Fe3GePo2 (P63/mmc) was studied in r2SCAN (remark: the magnetic order is undecided), where its net magnetic moment μ equals 1.19 μB/atom. cubic NiCu3Ga4Al4 (P-43m, No. 215) was studied in PBEsol, where its formation enthalpy equals -0.23 eV per atom. Within r2SCAN, half-Heusler hafnium nickel stannide (F-43m, No. 216) is found to have a B_0 of 138 GPa. Within a learned potential, on a structure that the potential relaxed and DFT didn't, orthorhombic Ba3GaO2Se2F (Pnma, No. 62) is found to have a MLIP-relaxed volume (no DFT relaxation) of 23.90 Å³/atom, an E_f (MLIP energy and geometry, not DFT-relaxed) of -2.574 eV per atom and a ML-potential decomposition energy (negative if stable, structure relaxed by the potential and not by DFT) of 207 meV atom⁻¹.